Formula; Symmetry; Case; Functional; Remark; Result; experimental value
ordered Si0.5Sn0.5; F-43m; (110) surface plane, H-terminated 8.6 Å slab; DFT (PBE); -; E_vac − E_CBM 3.47 eV; -
zincblende AlP; F-43m; (110) surface plane, 3.9-Å-thick slab; DFT (r2SCAN); -; specific surface energy 0.82 J m-2; -
ordered W0.5Mo0.5SSe; Cm; -; r²SCAN+rVV10; -; harmonic mean of the directional hole effective masses 0.852 m_e; -
ScIn3Al2N6; P3m1; neutral In vacancy (site 2 of 3), 36-atom cell; DFT (PBEsol); -; "average displacement of first-nearest-neighbor atoms away from the defect site 0.098 angstrom; largest displacement of a host atom 0.161 angstrom"; -
ScInAl2O6; R3; neutral Al(In) defect, pure-element reservoirs, 40-atom supercell; DFT (PBEsol); -; ΔEf -3.16 eV; -
MgCu; P4mm; (110) surface plane, 8.8-Å-thick slab; MACE-MPA-0 (machine-learned potential); -; specific surface energy 0.87 J m-2; -
ordered Ta0.25Nb0.75N; Pmm2; -; PET-OMAD-S (machine-learned potential); -; "modulus of rigidity (Hill average) 190.6 GPa; aggregate Young's modulus Y (VRH) 471.8 GPa; VRH Poisson's ratio 0.238"; -
CrTiHfN3; Imm2; (010) surface, 6.5 Å film; MACE-MPA-0 (machine-learned potential); -; specific surface energy 1.27 J m-2; -
ordered GaTe0.25Se0.25S0.5; Cm; two-dimensional structure, 1 ML; PBEsol+D3(BJ); doubtful; ionization potential (IP) 5.56 eV; -
WMo2; P-3m1; (10-10) surface, 11.5 Å film; EAM (force field); -; specific surface energy 2.56 J m-2; -
BiTeI; P3m1; two-dimensional structure, 1 ML; DFT-LDA; -; E_f -0.45 eV atom⁻¹; -
CuPt-ordered In0.5Ga0.5Sb; -; -; DFT (PBE); -; V/N 33.3 Å^3/atom; -
InAl2N3; P3m1; neutral v(Al) defect (site 3 of 4), pure-element reservoirs, 48-atom supercell; AM05; doubtful: it includes the strain energy of another functional's geometry; ΔEf 8.98 eV; -
RuNiSi2; -; (110) film, about 8 Å thick, with Co for the outermost Ru; DFT (PBEsol); -; "average distance from each atom to its closest neighbor 2.384 angstrom; vertical distance between the top and bottom atoms 6.259 angstrom; substituent–host nearest-neighbor distance in the film 2.274 angstrom"; -
ordered Sc0.75Ga0.25N; P4/mmm; neutral v(Ga) defect, pure-element reservoirs, 32-atom supercell; DFT (r2SCAN); -; ΔEf 5.02 eV; -
stishovite (SiO2); P42/mnm; (100) surface, 6.4 Å film; optB88-vdW; -; ionization potential (IP) 8.92 eV; SiO2 (amorphous): ionisation energy 9.4 eV